Calculated properties

Q: What does LAK on r2SCAN geometries give for a hydroxyl's O at interstitial H (charge +1) in non-crystalline Ga-Zn oxide of metal composition Ga:Zn = 2:1 (remark: such values missed their lab check; a learned potential made the glass; some sites include a lasting rearrangement of the glass)?
A: The mean magnitude of the ¹⁷O quadrupolar coupling constant C_Q over 32 sites is 5.98 MHz, the 32-site minimum of the magnitude of C_Q = eQV_zz/h for O-17 is 3.66 MHz, the ¹⁷O NMR quadrupolar coupling magnitude abs(C_Q), highest of 32 sites is 7.48 MHz, the 1σ width of the distribution of oxygen-17 quadrupolar coupling (C_Q) magnitudes over 32 sites is 0.82 MHz, the mean absolute value of C_Q(O-17) over the 12 sites bonded to 2 Ga is 6.32 MHz and the unsigned ¹⁷O QCC (C_Q), avg. of the 10 O(1 Ga, 1 Zn) sites is 6.30 MHz.